Computed values

Q: What does DFT-LDA give for MoAl₂ (P2/m, #10) (at the lattice parameters of TiAl₂)?
A: The DOS within ~0.2 eV of EF is 0.758 states/eV per atom.

Task: estimate the MS0 result for LuZrN₂ (R-3m, #166).
Answer: atomic volume 12.5 Å3/atom

Q: What does TM give for HfTaSi₂O₇ (C2, #5)?
A: The DOS within ~0.4 eV of EF is 0.256 states/eV per atom.

Q: What does DFT (PBEsol) give for ordered SrZn₀.₅Cd₁.₅PbSi (C2, #5)?
A: The formation energy per atom is -0.20 eV/atom.